Simulation summary

single added Rh atom in borophosphosilicate glass of composition B:P:Si = 3:2:14, EF halfway between the valence and conduction band edges by r2SCAN+rVV10 on r2SCAN geometries (remark: not checked against measurements; the glass is a bond-switching model) => energetically favored charge state 1 e
germanium telluride (R3m), polar rhombohedral structure, in uniaxial strain normal to (0001), lateral lattice held by GGA-PBEsol => true axial stress σt under 1.2% tensile strain 0.63 GPa, true axial stress σt under 3% tensile strain 1.46 GPa, true axial stress σt under 6% tensile strain 2.47 GPa, true axial stress σt under 9% tensile strain 3.12 GPa, true axial stress σt under 12% tensile strain 3.47 GPa, true axial stress σt under 13.5% tensile strain 3.62 GPa
silicon carbodiimide nitride (Aea2), boron substituting for silicon by DD-RSH-CAM (remark: a lower state may be missing; this method missed its lab check) => ε(+/0) − Ev 0.55 eV
the reaction TiCpCl3* → TiCl3* + (Cp)* on Al-terminated Al3Ti(110) precovered with 17.1 H per nm², 1.4 nm² cell by rev-vdW-DF2 (remark: this method missed its lab check on clean surfaces' barriers; the layer rearranges into a higher form than its reference, and a lower one may exist; the search may have missed a lower arrangement of the layer; the path may rise further; any barrier to entering the layer is left out; only an estimate, as no saddle converged) => TS energy vs. gas-phase reactant 0.21 eV
the reaction RhCl(CO)2* → RhCl(CO)* + CO* on Si-terminated MnP-type RhSi(011) (axes b < a < c) precovered with 20.2 Rh per nm², 1.58 nm² cell by RPBE//rev-vdW-DF2 (remark: the surface itself rearranges; the clean surface's value is doubtful) => change in apparent activation energy relative to the clean surface, both measured from the gas phase -1.17 eV
an N dangling bond (backed by three Ga) with S in place of the N near the interface of Si3N4 on the polar faces of GaN, 1.1 Å into the GaN from interface 2, the N face, (000-1), of GaN against Si3N4 by HSE (remark: one site in one model; not checked against measurements) => passivation reaction energy (negative if exothermic) exchanging atoms with orthorhombic S8 and N2 molecules (Fermi level at mid-gap of GaN) -1.90 eV
the second intermediate in the aqueous cleavage of the Sn-O bond of SnF3-OSi(OH)3 (a cluster model of a silicate of Sn) by H3PO4, 3 further explicit waters, etchant at 1 mol/L, a path on which the metal first binds the new group; at this point: with the bond whole and a new group other than water on the metal by ωB97M-V/SMD//B3LYP-D4 => Wiberg bond order between the central Sn and the leaving O 0.34, charge of the central Sn in Knizia's intrinsic atomic orbital scheme 2.11 e, IAO charge on the leaving O -0.87 e
the reaction Al(C2H5)2(EtCp)* → Al(C2H5)(EtCp)* + C2H5* on Al-terminated Ni2Al3(10-11) by harmonic transition-state theory on optB88-vdW//rev-vdW-DF2 (remark: the same calculation in rev-vdW-DF2 missed its lab check on barriers; an adsorbate's ring lies on the surface, and has nearly left its metal) => base-10 logarithm of the forward reaction rate constant in s⁻¹ at 200 °C 4.5, base-10 logarithm of the forward reaction rate constant in s⁻¹ at 300 °C 5.8, base-10 logarithm of the forward reaction rate constant in s⁻¹ at 400 °C 6.7, log10 of the reverse reaction rate per site in s⁻¹ at unit coverages and 300 °C 1.4
Al_Si near the SiO2/Al0.25Ga0.75N heterointerface on the polar faces, 2.4 Å into the amorphous SiO2 from interface 1, the metal face, (0001), of Al0.25Ga0.75N against SiO2, at a site bonded to 4 O, Fermi level at the VBM of Al0.25Ga0.75N, against fcc Al and Si by HISS (remark: one site in one model; a hybrid's energy for a metal is a doubtful reference; not checked against measurements) => defect formation energy in charge state +1 1.95 eV, defect formation energy in charge state 0 2.60 eV, defect formation energy in charge state -1 3.12 eV
GaN(0001), with OH on three in four of the top Ga atoms and H2O on the rest, band of the O-H stretch of OH bonded to Ga (2 modes per cell), 1.0 nm² cell by rev-vdW-DF2 (remark: the slab has an unscreened polarization field) => mean length of the bonds involved in the stretch 0.976 Å
bare In0.5Ga0.5As(110) surface, F atom (bonded to Ga of the surface) of reacted XeF2 (split into Xe (with no bond to the surface), F (on Ga) and F (on As)), adsorption density 0.69 nm⁻² by HSE06 ΔSCF on r2SCAN+rVV10 geometries (remark: not checked against measurements; the alloy is an ordered stand-in; other products may be lower) => F 1s core-level shift (CLS) from the line of F bound to Xe in gas-phase XeF2 -3.28 eV
single Mn adatom supported on a MoSe2 monolayer sheet, non-reacted adsorption configuration by GGA-PBEsol (remark: the same calculation in r2SCAN+rVV10 missed its lab check) => Eb = E_slab + E_atom − E_slab+atom 1.10 eV
vitreous ZrSiO4, reaction Si-O + NH3 → Si-NH2 + H-O of one molecule with one Si-O bond, one site chosen for a low-lying TS, bond length 1.64 Å, attacked Si neighbors: 4 O, leaving O neighbors: 1 Si + 2 Zr, angles to the bond: 100°, 137° by r2SCAN+rVV10 (remark: this method missed its lab check on reaction energies; a learned potential made the glass; other bonds change too; the search is unsure in glasses with a metal) => Gibbs free energy of reaction at 25 °C with each gas at 1 bar 0.33 eV, Gibbs free energy of reaction at 400 °C with each gas at 1 bar 0.94 eV, Gibbs free energy of reaction at 900 °C with each gas at 1 bar 1.71 eV
the reaction SiH2I2* → SiHI2* + H* on Ni/Si-terminated NiSi(111) precovered with 1.9 acac per nm², 1.54 nm² cell, acac: acetylacetonate by optB88-vdW//rev-vdW-DF2 (remark: not checked against measurements) => reaction energy relative to isolated adsorbed species, without coadsorbate interactions -1.04 eV
a-In-Y-O (In:Y = 5:1) containing an H_i defect, EF − E_CBM = 0, Δμ = 0 with respect to ½H2 by r²SCAN (remark: a learned potential made the glass; not checked against measurements) => standard deviation of the formation energy over sites, charge state +1 0.23 eV, site-to-site standard deviation of the defect formation energy (q = -1, hydride only for q = -1) 0.34 eV
reaction NiCp(NO)* → Ni(NO)* + (Cp)* on Al-terminated NiAl(100) by harmonic transition-state theory on optB88-vdW//rev-vdW-DF2 (remark: the same calculation in rev-vdW-DF2 missed its lab check on barriers; it probably has a faster way to split; no saddle, and the path may rise further) => log10 of the reverse reaction rate per site in s⁻¹ at unit coverages and 300 °C 8.2, log10 of the reactive sticking coefficient at 300 °C 0.0
monoclinic hafnium oxide, sulfur substituting for oxygen complexed with titanium substituting for hafnium, minimum-energy configuration at every charge state by r²SCAN (remark: not checked against measurements) => minimum principal component of the elastic dipole tensor for q = 0 (positive = expansive) 5.7 eV, middle principal value of the elastic dipole tensor Pij at q = 0 (positive = expands the crystal) 16.8 eV, maximum eigenvalue of the elastic dipole tensor Pij for q = 0 (positive = expansive) 19.9 eV
HZO (Pc), magnesium substituting for hafnium complexed with a vacancy on the oxygen sublattice, polar orthorhombic phase, Hf and Zr in alternate (001) planes, charge +1, spin 1/2, on the O site with 2 Hf and 1 Zr at a mean 2.11 Å, about C1 symmetry, nucleus: O with 1 Mg at 2.06 Å, 2 Zr at 2.10 to 2.23 Å and 1 Hf at 2.21 Å, 2.84 Å from the atom with the most spin by HSE (remark: this charge is never the stable one) => isotropic ¹⁷O HFCC -4.23 MHz, electron–nuclear dipolar coupling constant T for ¹⁷O (A∥ = A_iso + 2T) -3.79 MHz, eQV_zz/h at the ¹⁷O nucleus 1.12 MHz, ηQ 0.89, Voronoi spin population of the atom 0.020 electrons, s-projected spin magnetization within the atom's PAW sphere 0.001 electrons
fluorinated w-ZnO(10-10), 11.9 F nm⁻², C atom (bonded to H, N and C; one of 2 alike) of intact adsorbed pyridine, adsorption density 0.75 nm⁻² by r2SCAN ΔSCF on r2SCAN+rVV10 geometries (remark: not checked against measurements; the surface is metastable, as it has a lower form; a bond of the surface opens) => CLS of C 1s relative to C bonded to H, N and C in gaseous pyridine (C5H5N) 1.14 eV, initial-state part of the C 1s shift (relative to C bonded to H, N and C in gaseous pyridine) 2.23 eV, final-state (screening) part of the C 1s shift (relative to C bonded to H, N and C in gaseous pyridine) -1.09 eV
amorphous In-Ga-Zn-O (In:Ga:Zn = 3:1:1), O atom (bonded to 3 In at 2.07 to 2.17 Å), non-defective cell, melt-quench realization 8 by HSE06 on r2SCAN geometries (remark: such values missed their lab check; a learned potential made the glass) => nuclear quadrupole coupling constant C_Q of ¹⁷O 4.48 MHz
bond scission Ni(CH2CHCH2)2* → Ni(CH2CHCH2)(CH2CHCH)* + H* on the δ-Ni2Si(100) slab (b < a < c) terminated in Ni and precovered with 22.9 Ni per nm², slab area 1.05 × 10⁻¹⁴ cm² per cell by r2SCAN+rVV10//rev-vdW-DF2 (remark: the same calculation in rev-vdW-DF2 missed its lab check on clean surfaces' barriers; may include the slab's own magnetism; the program warned about an electronic state) => TS energy vs. gas-phase reactant -3.35 eV, change in apparent activation energy relative to the clean surface, both measured from the gas phase -0.74 eV
a-InGaO (In:Ga = 1:2), O atom (neighbours Ga at 1.94 Å (which has 5 O), Ga at 2.03 Å (6 O), In at 2.16 Å (5 O), In at 2.36 Å (6 O)), non-defective cell, melt-quench realization 7, spectrum broadened by 1 eV, photon energies calibrated using the experimental ZnO peak by r2SCAN with a full core hole (remark: not checked against measurements; a learned potential made the glass) => O K-edge absorption intensity at the top of peak 1 of 3 (as a cross section) 1.11 Mb, O K-edge absorption cross section at the 2nd of 3 peaks 0.74 Mb, oxygen K-edge X-ray absorption cross section at peak 3 of 3 0.30 Mb
W2N (I41/amd), free-standing 0.21 nm thick (100) film, 1 atomic layer, 300 K, current along [001] by RPBE on rescaled r2SCAN geometries (remark: not checked against measurements) => ballistic Landauer conductance per width 2.96 G₀/nm, specific ballistic conductance Gb/A 1.06 ×10¹⁵ S/m², ballistic conductance per unit area relative to bulk 1.47, σ/σ_bulk (same constant τ) 1.35, relative contribution of the higher-conductance spin channel to the ballistic conductance 50 %
low-cristobalite SiO2(101) (single-silanol coverage: 4.9 nm⁻²), band of the Si-O stretch of OH bonded to Si (mixed with the bend of OH bonded to Si; the lower in wavenumber of 2 such; one mode per cell) at the reacting site before the step O-HfCl2(OH)* + H2O → O-HfCl(OH)2* + HCl (earlier: HfCl4 binds at O-H and loses Cl as HCl, then H2O replaces the grafted group's Cl with OH, releasing HCl), computational cell 1.6 nm² in area by r2SCAN+rVV10 => mean length of the bonds involved in the stretch 1.614 Å, Cartesian interatomic force constant along the bond 28.0 eV/Å², share of the assigned vibration in the band 38 %